compound; case; method; remark; Fermi-level-independent charge state in the band gap of amorphous In3GaZn2O8 [e]
near-interfacial Ga_i defect in an a-HfO2/a-In3GaZn2O8 stack; 0.1 Å into the amorphous HfO2 from interface 2, bonded to 5 O at charge +3; r2SCAN; "one site in one model; shallow levels aren't counted; includes a wider rearrangement of the stack"; 3